DFT results

## AgScHfS4 [Imma], at 300 K
r2SCAN meta-GGA results
lattice contribution to the thermal conductivity: 2.6 W m-1 K-1
phonon thermal conductivity of the isotopically pure crystal: 2.6 W m-1 K-1
lattice thermal conductivity κL for 100 nm grains: 1.7 W m-1 K-1
thermal diffusivity due to phonons: 1.5 mm²/s
CV: 1.73 MJ/(m³ K)
mode-heat-capacity-weighted average anharmonic linewidth as a percentage of frequency: 2.5